{"formula": "NaNb2O7Sc", "sg": "C2", "xc": "LDA+U", "remark": "doubtful", "electron effective mass [m_e]": 2.06}
{"formula": "CsNa2S4Ta", "sg": "I-42m", "xc": "HSE", "electron effective mass [m_e]": 1.01}
{"formula": "O2Sb2Sr2Te3", "sg": "C2/m", "xc": "r²SCAN", "electron effective mass [m_e]": 0.31}
{"formula": "GeMgO3 ilmenite", "xc": "TM", "electron effective mass [m_e]": 0.33}
{"formula": "AgCuMgS4Ti", "sg": "I-4", "xc": "r²SCAN", "electron effective mass [m_e]": 1.01}
{"formula": "ordered W0.5Mo0.5S0.5Te1.25Se0.25", "sg": "Cm", "xc": "rev-vdW-DF2", "electron effective mass [m_e]": 0.62}
{"formula": "ordered SrTa0.5Nb0.5NO2", "sg": "I4", "xc": "GGA-PBEsol", "electron effective mass [m_e]": 0.53}
{"formula": "NbO5Ta", "sg": "Cm", "xc": "PBEsol+SOC", "electron effective mass [m_e]": 0.74}
{"formula": "ordered SnHf0.25Zr0.75S3", "sg": "Pm", "xc": "GGA-PBEsol", "electron effective mass [m_e]": 0.66}
{"formula": "NiPt2Si3Ti3", "sg": "Imm2", "xc": "r2SCAN+rVV10", "electron effective mass [m_e]": 1.50}
{"formula": "ordered Sn0.5Si0.5O2", "sg": "Pc", "xc": "GGA-PBEsol", "electron effective mass [m_e]": 0.66}
{"formula": "Bi2SSe2", "sg": "R3m", "case": "sheet, 3 layers", "xc": "r2SCAN+D3(BJ)", "electron effective mass [m_e]": 0.14}